{"formula": "sphalerite-type CdTe", "case": "substitutional Br impurity at the Te site, charge +1, atom: Cd with 3 Te at 2.80 Å and 1 Br at 3.02 Å, 3.0 Å from the defect", "xc": "DFT-r2SCAN", "ground-state Bader charge of Cd [e]": 0.65, "Cd Bader charge variation ΔQ with respect to the perfect lattice [e]": 0.05}